Calculated properties

Compound	Symmetry	System	Functional	Average DOS within approximately ±0.4 eV of the Fermi level [states/eV per atom]
PtPdSn4	P4/mmm	neutral Pd_i defect, supercell size: 24 atoms	r²SCAN	0.382
Hf5Te4	I4/m	La_Hf defect (13-fold site), doped with 20% lanthanum	r²SCAN	0.743